Crystal	Case	Theory	Remark	Lowest principal value of the elastic dipole (positive if it expands the crystal) (charge 0) [eV]	Middle principal value of the elastic dipole (positive if it expands the crystal) (charge 0) [eV]	Highest principal value of the elastic dipole (positive if it expands the crystal) (charge 0) [eV]
4H-carborundum	complex of O at an interstitial site and O at an interstitial site, charge-state-specific ground-state geometry	DFT-HSE06	not checked against measurements	17.1	17.1	35.9